Q: What does r2SCAN-L give for P_Sb in LaZnSbS [R-3m] (1-in-8 replacement) (remark: doubtful: it includes the strain energy of another functional's geometry)?
A: The substitution energy is -0.04 eV.